First-principles data

When β-Bi2Mo2O9 (at the r2SCAN+rVV10 geometry) is calculated with r²SCAN (remark: of the electrons alone, at long wavelengths), the real part of the refractive index is 2.25 and the double refraction is 0.0539.